monoclinic Cs2AgCoI4Cl2 (#12) by rSCAN (remark: doubtful: it includes the strain energy of another functional's geometry) => energy of mixing from Cs2AgCoCl6 and Cs2AgCoI6 in the P-3m1 structure 1.743 meV/atom